Computed values

| Compound | Space group | Functional | Result |
|---|---|---|---|
| La₂RhIn₃ | Pmm2 | r2SCAN | interband imaginary permittivity ε″ at 3 eV 13; interband imaginary permittivity ε″ at 5 eV 6.9 |
| SrRu₂Al₂B | P4/mmm | r2SCAN | interband imaginary permittivity ε″ at 0.5 eV 15; interband imaginary permittivity ε″ at 0.75 eV 26; interband imaginary permittivity ε″ at 1 eV 20; interband imaginary permittivity ε″ at 1.25 eV 14; interband imaginary permittivity ε″ at 1.5 eV 8.2; interband imaginary permittivity ε″ at 2 eV 9.9 |
| SrMgRuGa₂ | P4/mmm | r2SCAN | interband imaginary permittivity ε″ at 0.5 eV 0.80; interband imaginary permittivity ε″ at 0.75 eV 1.2; interband imaginary permittivity ε″ at 1 eV 1.5; interband imaginary permittivity ε″ at 1.25 eV 3.9; interband imaginary permittivity ε″ at 1.5 eV 7.0; interband imaginary permittivity ε″ at 2 eV 11 |
| SrIr₂Zn₃ | P6/mmm | r2SCAN | interband imaginary permittivity ε″ at 0.5 eV 30; interband imaginary permittivity ε″ at 0.75 eV 22; interband imaginary permittivity ε″ at 1 eV 30; interband imaginary permittivity ε″ at 1.25 eV 26; interband imaginary permittivity ε″ at 1.5 eV 24; interband imaginary permittivity ε″ at 2 eV 15 |
| SrNi₄B | P6/mmm | r2SCAN | interband imaginary permittivity ε″ at 3 eV 11; interband imaginary permittivity ε″ at 5 eV 6.1 |
| TiV₂Ir₉ | P4/mmm | r2SCAN | interband imaginary permittivity ε″ at 3 eV 34; interband imaginary permittivity ε″ at 5 eV 9.6 |
| Sr3LaPt8 | R3m | r2SCAN | interband imaginary permittivity ε″ at 0.5 eV 39; interband imaginary permittivity ε″ at 0.75 eV 24; interband imaginary permittivity ε″ at 1 eV 28; interband imaginary permittivity ε″ at 1.25 eV 24; interband imaginary permittivity ε″ at 1.5 eV 29; interband imaginary permittivity ε″ at 2 eV 21 |
| BaMgAu₂Al | I4̄m2 | r2SCAN | interband imaginary permittivity ε″ at 0.5 eV 55; interband imaginary permittivity ε″ at 0.75 eV 36; interband imaginary permittivity ε″ at 1 eV 38; interband imaginary permittivity ε″ at 1.25 eV 31; interband imaginary permittivity ε″ at 1.5 eV 26; interband imaginary permittivity ε″ at 2 eV 14 |